Calculated properties

crystal & symmetry & functional & remark & result \\
\hline
tetragonal Cs3Mn2Cl7 & I4/mmm, No. 139 & HSE06 & - & computed least direct gap 5.58 eV \\
monoclinic Hg2PuF8 & C2, No. 5 & HSE06 & - & computed least direct gap 3.69 eV \\
RbSmO2 & R-3m & GW (G0W0 from r2SCAN) & 4f levels left out & computed least direct gap 5.84 eV; quasiparticle weight at valence top 0.76; quasiparticle weight at conduction bottom 0.85 \\
trigonal Sr6N3HCl2 & P-3m1, No. 164 & HSE06 & - & computed least direct gap 2.89 eV; computed band gap with spin-orbit coupling 2.88 eV \\
triclinic C19H16N2O4 & P1, No. 1 & HSE06 & - & computed least direct gap 3.00 eV; computed band gap with spin-orbit coupling 2.72 eV \\
orthorhombic TlSc2IO8 & Cmmm, No. 65 & HSE06 & - & computed least direct gap 3.09 eV; computed band gap with spin-orbit coupling 2.96 eV; computed least direct gap with spin-orbit coupling 3.11 eV \\
trigonal Cs3Pm(PO4)2 & P-3m1, No. 164 & HSE06 & 4f levels left out & computed least direct gap 6.51 eV \\
Tl3InO6 & R-3 & HSE06 & - & computed least direct gap 0.81 eV; computed band gap with spin-orbit coupling 0.78 eV; computed least direct gap with spin-orbit coupling 0.80 eV \\
hexagonal K2CeSi3O9 & P63/m, No. 176 & HSE06 & - & computed least direct gap 4.07 eV; computed band gap with spin-orbit coupling 4.00 eV \\
trigonal Sr2EuSe3 & P-3m1, No. 164 & HSE06 & - & computed least direct gap 1.62 eV \\
monoclinic AgAuS3 & P21/c, No. 14 & HSE06 & - & computed least direct gap 1.72 eV; computed band gap with spin-orbit coupling 1.65 eV; computed least direct gap with spin-orbit coupling 1.69 eV \\
tetragonal SrCdMnF6 & P42nm, No. 102 & r2SCAN+U & - & computed least direct gap 2.90 eV \\